Ba2AuZn (P4/mmm); DFT (r2SCAN); absorption of a small sphere in water (400 to 700 nm): 41 μm²/μm³; absorption of a small sphere in water (700 to 1350 nm): 9.1 μm²/μm³
Pd3AuGa2 (Ibam); DFT (r2SCAN); absorption of a small sphere in water (400 to 700 nm): 17 μm²/μm³; absorption of a small sphere in water (700 to 1350 nm): 5.6 μm²/μm³
Rh3PtGa (C2/c); DFT (r2SCAN); absorption of a small sphere in water (400 to 700 nm): 11 μm²/μm³; absorption of a small sphere in water (700 to 1350 nm): 2.4 μm²/μm³
CuAl2-type Ta2Ni (I4/mcm); DFT (r2SCAN); absorption of a small sphere in water (400 to 700 nm): 13 μm²/μm³; absorption of a small sphere in water (700 to 1350 nm): 3.9 μm²/μm³
PrNi4B (P6/mmm); DFT (r2SCAN); absorption of a small sphere in water (400 to 700 nm): 15 μm²/μm³; absorption of a small sphere in water (700 to 1350 nm): 4.3 μm²/μm³
Y8As3PS4 (R-3m); DFT (r2SCAN); absorption of a small sphere in water (400 to 700 nm): 8.7 μm²/μm³; absorption of a small sphere in water (700 to 1350 nm): 31 μm²/μm³
La3Zn2Ga4 (C2/m); DFT (r2SCAN); absorption of a small sphere in water (400 to 700 nm): 17 μm²/μm³; absorption of a small sphere in water (700 to 1350 nm): 7.7 μm²/μm³
Y4SbAs2P (P2/m); r2SCAN+rVV10; absorption of a small sphere in water (400 to 700 nm): 12 μm²/μm³; absorption of a small sphere in water (700 to 1350 nm): 4.5 μm²/μm³